First-principles data

Crystal & Space group & System & Method & Remark & Result \\
\hline
L1_2-Zr3Al (Al richness = 1) & - & - & PBE surface energies in the Wulff construction & - & percentage of exposed {100} facets 28.4 % \\
GaAs-based alloy (GaSb fraction: 6%, dopant: Be, doping level: 10^19.28/cm³, growth temp.: 590 °C, anion share: 0.7) & - & - & HSE (33% exact exchange) defect energies in mass action & in holes, at the solubility limit & log₁₀ of the upper limit on doping in cm⁻³ 19.26 \\
WSe2 grown at 1100 °C (anion share 0.65) with Nb at a doping level of 10^20.6 cm⁻³ & - & - & HSE06 defect energies with mass action & an upper limit & log10 of the compensating charge density in e/cm³ 12 \\
Hf2N2S & P6_3/mmc & Sc on the Hf site & the study of a defect (r2SCAN, against HSE06's band edges) & - & energy of formation of the defect with the Fermi energy at the gap centre, in the growth limit that favours it 0.67 eV \\
Ac & Fm-3m & (331) surface & DFT-r2SCAN & - & vacuum work function 2.82 eV \\
GaSe grown at 900 °C (anion share 1) with Cd at a doping level of 10^17.7 cm⁻³ & - & - & VASP (PBEsol with hybrid band edges) & - & log₁₀ of the valence-band hole concentration in cm⁻³ 16.43; log10 of the compensating charge density in e/cm³ 17.14; supersaturation in energy terms -0.107 eV \\
Li7Mg2Ga7O16 & P2/m & - & DFT-PBEsol & - & formation energy per atom -2.13 eV atom⁻¹ \\
DMAS (dimethylaminosilane) at 120 °C & - & - & our DFT code (PBE-D3) & - & reaction energy E_rxn on the oxide substrate -0.52 eV; log₁₀ of the selectivity S for oxide 6.78; log10 of the fractional coverage of the slower surface -6.29 \\
Mg3SbAs & P3m1 & - & DFT-r2SCAN & - & calculated electronic band gap 0.99 eV \\
CaSm2SnC & P4/mmm & - & DFT-r2SCAN & - & crystallographic density D_x 6.24 g/cm3; signed distance to the hull of all other phases (positive above) 23 meV atom⁻¹; electronic density of states at the Fermi level N(E_F) 0.12 per eV per atom \\
DyFe2Si2 & I4/mmm & - & DFT-r2SCAN & 4f levels left out & calculated electronic band gap 0.00 eV \\
Hf2CuCd & P4mm & - & DFT-r2SCAN & - & cell volume per atom 19.0 Å^3/atom \\
K2SiF6 & P-3m1 & - & r2SCAN+U, at the ground state's structure & - & Eu²⁺ 5d level depth below the CBM (est.) 1.25 eV \\
LiLaSnSb & P4/nmm & - & r2SCAN+rVV10 & - & formation energy per atom -0.90 eV atom⁻¹ \\
Ta2NbBi & P4/mmm & - & r2SCAN+rVV10 & - & cell volume per atom 21.8 Å^3/atom \\
Rb2SnTeO6 & R3 & - & DFT-r2SCAN & - & formation energy per atom -1.64 eV atom⁻¹ \\